{"formula": "Ir2PtNiAl2", "sg": "P4mm", "case": "on the lattice of Co2PtNiAl2", "xc": "vdW-DF2", "near-Fermi-level density of states (DOS, window half-width ≈ 0.2 eV) [states/eV per atom]": 0.692}
{"formula": "orthorhombic KTlInNbTe4", "sg": "I222, #23", "xc": "TASK", "computed band-gap energy [eV]": 1.5}
{"formula": "BaSrCuGe", "sg": "R3m", "xc": "PBEsol", "bulk resistivity at room temperature [μΩ cm]": 82}
{"formula": "cubic Cs2LuAgBr6", "sg": "Fm-3m, #225", "xc": "PBEsol", "relative permittivity εr (electronic contribution, averaged over directions)": 3.819, "n∞ (orientational average)": 1.954, "Δn (ne − no)": 0.000}
{"formula": "trigonal GaAl2N3", "sg": "P3m1, #156", "case": "+1% biaxial strain in the (0001) plane", "xc": "PBEsol", "E(ε) − E(0) [meV atom⁻¹]": 2.888, "mean in-plane stress (negative in compression) [GPa]": 4.571}
{"formula": "rutile germanium(IV) oxide", "case": "-2% uniaxial strain along [001]", "xc": "HSE06", "computed lowest direct bandgap [eV]": 3.931, "experiment": "unstrained GeO2 (rutile, P42/mnm): band gap = 4.68 eV"}
{"formula": "IrRuPt2O8", "sg": "Immm", "xc": "r2SCAN", "volumetric mass density [g/cm^3]": 10.43, "mean nearest-neighbour (NN) spacing [Å]": 1.969, "a [Å]": 6.312, "b-axis lattice constant [Å]": 6.384, "c-axis lattice parameter [Å]": 6.409, "avg. distance from Ru to its 6 NNs [Å]": 1.976}
{"formula": "trigonal In5AlAs2Sb4", "sg": "P3m1, #156", "xc": "MACE-MPA-0 (machine-learned potential)", "V/N [Å³/atom]": 33}
{"formula": "tetragonal GaAl2As3", "sg": "I-4m2, #119", "xc": "HSE12", "computed band-gap energy [eV]": 2.3}
{"formula": "tetragonal AgBiF4", "sg": "I41/amd, #141", "xc": "PBEsol+D3", "elastic tensor component C13 [GPa]": 70.35, "elastic tensor component C33 [GPa]": 143.2, "elastic tensor component C44 [GPa]": 21.92, "Voigt-Reuss-Hill Poisson ratio ν_VRH": 0.378, "longitudinal sound speed in the polycrystalline material [km/s]": 4.115, "transverse sound velocity vt of the polycrystalline aggregate [km/s]": 1.822}
{"formula": "triclinic AlPOTeSe2", "sg": "P1, #1", "xc": "r2SCAN", "formation energy from the elements [eV per atom]": -0.9}
{"formula": "orthorhombic CoRh", "sg": "Amm2, #38", "xc": "PBEsol", "formation energy from the elements [eV per atom]": 0.1}